Simulation summary

Within GFN1-xTB (tight binding), Pt3PdSe8 in R-3, No. 148 ((0001) biaxial strain, ε = +0.8%) is found to have a D(E) averaged from about 0.4 eV below to about 0.4 eV above EF of 0.474 states/eV per atom, a total energy per atom referenced to zero strain of 0.914 meV per atom and a mean biaxial stress (tension positive) of 0.826 GPa.
Pd2CrO6 in C2/m, No. 12 (ISPIN = 1) was studied in r2SCAN+rVV10, where its energy referenced to the state obtained from a ferromagnetic (FM) initial guess equals 1161 meV per Cr atom.